Simulation summary

When the zirconium–germanium complex (ZrAl–GeAl) in wurtzite aluminum nitride [#186] (charge +1, spin 1/2, about Cs symmetry, nucleus: N with 3 Al at 1.84 to 1.88 Å and 1 Zr at 2.14 Å, 2.14 Å from the atom with the most spin) is calculated with DD-PBE0 on HSE06 geometries (remark: this charge is never the stable one), the ¹⁴N isotropic hyperfine coupling constant is 0.65 MHz, the axial part b of the ¹⁴N hyperfine interaction (A∥ = a_iso + 2b) is 2.04 MHz, the e²Qq/h (¹⁴N) is -0.56 MHz and the Voronoi spin population of the atom is 0.053 electrons.